DFT results

KSnFI2 (space group P2_1/m); DD-RSH-CAM; calculated direct gap Eg,dir: 3.891 eV
TlCdRhCl6 (space group P312), -1% biaxial strain in the (10-10) plane; HISS+SOC; V/N: 28.4 A^3/atom
Ag2SCl6 (space group C2/m); PET-MAD-S 1.6 (machine-learned potential); frequency of the lowest Γ-point optical mode (negative values denote imaginary frequencies): -25.27 cm⁻¹
ScPOTeSe2 (space group P1), keeping the AlPOTeSe2 lattice; r²SCAN (remark: doubtful); average ε∞: 6.586; polarization-averaged long-wavelength refractive index: 2.566
BaIrTe (space group P-6m2); r²SCAN; density ρ: 8.798 g/cm³; average nearest-neighbor distance: 2.927 angstrom; cell parameter a: 4.508 angstrom; unit-cell edge length c: 4.903 angstrom; mean distance between the iridium site and the 3 closest atoms: 2.603 angstrom
Sr3BPO3 (space group P6_3/mmc); GGA-PBEsol; static εr: 13.1
YAu2Si2 (space group I4/mmm); WC; V/N: 18.2 A^3/atom
TeS2 (space group Fdd2); HSE; calculated VBM–CBM gap: 1.77 eV
BaSr3Zn2 (space group P4mm); SevenNet-0 (machine-learned potential); V/N: 40.0 A^3/atom
cubic BP, (110) in-plane biaxial strain of -3%; TM; E(ε) − E(0): 30.52 meV atom⁻¹; ⟨σ∥⟩ (tension positive): -14.69 GPa
Zr3SSeTe4 (space group P3m1); r²SCAN; DOS within ~0.2 eV of EF: 0.149 states/eV per atom
RbNaPdC2 (space group P3m1); GGA-PBEsol; incompressibility: 39 GPa